Within SevenNet-l3i5 (machine-learned potential), monoclinic PbCa₂SrTe₄ (space group P2/m) is found to have a lowest q = 0 optical phonon frequency ν_opt (minus sign if imaginary) of 32.30 1/cm. tetragonal In₅Fe₂Zr (space group I4/mmm) was studied in PET-OMat-S (machine-learned potential), where its lowest q = 0 optical phonon frequency ν_opt (minus sign if imaginary) equals -25.21 1/cm. monoclinic C₂H₆N₄Se₂ (space group P2₁/c) was studied in rVV10, where its lowest q = 0 optical phonon frequency ν_opt (minus sign if imaginary) equals 54.00 1/cm. rhombohedral Al₂Cu₄Co (space group R-3m) was studied in EAM (force field) (remark: doubtful: it relaxed to a cell whose proportions differ from the given one's by over 8%), where its lowest q = 0 optical phonon frequency ν_opt (minus sign if imaginary) equals 37.48 1/cm.